Calculated properties

Crystal & Symmetry & System & Functional & Remark & Defect concentration for a 10% reduction in lattice thermal conductivity at room temperature [per cm³] & Defect concentration for a 50% reduction in lattice thermal conductivity at room temperature [per cm³] \\
\hline
3C-silicon carbide & F-43m & lanthanum on the silicon site, zero net charge, N↑ − N↓ = 1 & HSE06 (partly with r2SCAN force constants) + T-matrix and Boltzmann transport & the same calculation in r2SCAN missed its lab check; leaves out scattering by the defect's spin or reorientation; may not be converged in the phonon mesh; from a small supercell, whose images affect the defect strongly & 1.8e+18 & 3e+19 \\